[MS2] Zn2NaKP2 in P-3m1, No. 164 (remark: doubtful: it includes the strain energy of another functional's geometry): enthalpy of formation = -0.42 eV atom⁻¹